Computed values

[r2SCAN+rVV10] Fm-3m NaCl(100) on I-42d CuInS2(101), fit 2: interfacial work of separation = 0.226 J m-2, shortest film–substrate distance = 2.64 Å, dipole potential step across the interface = -0.466 eV
[r2SCAN+rVV10 with HSE06 band edges] Si(100) (Fd-3m)/RbLaO2(0001) (R-3m) junction, coincidence cell 3: valence band offset (Si relative to RbLaO2) = 0.497 eV, conduction band offset (Si relative to RbLaO2) = -3.13 eV